Computed values

Q: What does PBEsol give for cubic C1 Mg1 Y3 (#221)?
A: The polycrystalline Poisson's ratio ν (Hill average) is 0.283, the polycrystalline P-wave velocity is 5.249 km s⁻¹, the polycrystalline transverse sound velocity is 2.889 km s⁻¹ and the θD from the mean sound velocity is 332.6 K.

Task: estimate the r²SCAN+SOC result for AgHg2LuSe2S2 (Cm).
Answer: formation energy -0.76 eV atom⁻¹

Q: What does r²SCAN+D3(BJ) give for trigonal S3 Se3 Sn2 Zr1 (#156) (biaxially strained by -1% in the (0001) plane)?
A: The lowest zone-center optical phonon frequency (negative if imaginary) is 19.28 cm-1.

Q: What does HSE06 give for orthorhombic Al3 Ni2 Ta1 (#65)?
A: The bulk elastic modulus is 161 GPa.

Q: What does PET-OMat-S (machine-learned potential) give for trigonal As1 Ba1 H1 Mg1 (#156)?
A: The formation energy is -0.81 eV atom⁻¹.

Q: What does GFN1-xTB (tight binding) give for tetragonal N5 Ti4 (#87) (remark: without LO-TO splitting)?
A: The highest Γ-point phonon frequency is 461 cm-1.

Task: estimate the WC result for cubic Cd1 Ga1 Zr6 (#200).
Answer: electronic density of states near the Fermi level (within about 0.2 eV) 0.605 states/eV per atom

Task: estimate the HISS result for tetragonal Cu1 Hf1 Pt2 (#139).
Answer: computed band gap Eg 0.00 eV